DFT results

At the PBEsol level, a (112̄0) slab of LaYO₃ (lanthanum yttrium oxide) (P3m1) (slab thickness = 7.6 Å) shows a computed smallest valence-to-conduction band gap at the same k-point of 3.187 eV.
Experimentally, undoped LiF (Fm-3m) has a band gap of 14.2 eV (bulk). At the PBE0@PBE level, selenium on the fluorine site in griceite (lithium fluoride) (1 out of 16) shows a computed widest gap in the density of states around EF of 4.934 eV, a computed gap between the highest occupied and lowest unoccupied levels of 2.893 eV, a net μ_spin per cell of 1 μ_B and a maximum spin magnetic moment on a single atom of 0.351 μ_B.
At the PBE level, a (010) slab of FeCoB₂ (P2₁/m) (slab thickness = 4.5 Å) shows a density of states N(E) averaged over approximately EF ± 0.2 eV of 0.750 states/eV per atom, a degree of spin polarisation around EF of -47.57 % and a maximum spin magnetic moment on a single atom of 1.706 μ_B.
At the RPBE level, a (110) slab of ordered Cs₀.₅K₀.₅F (P4/mmm) (slab thickness = 11.7 Å) shows an ionisation energy of 5.1 eV.